First-principles data

At the Stillinger-Weber (force field) level, ordered Cd0.125Zn0.875Se0.25Te0.75 [Pmm2] (biaxially strained by +0.8% in the (010) plane) shows a cell volume per atom of 27.8 Å³ per atom.
According to GGA-PBEsol, TiNi2Si2 [Fmmm] has a cell volume per atom of 12.6 Å³ per atom.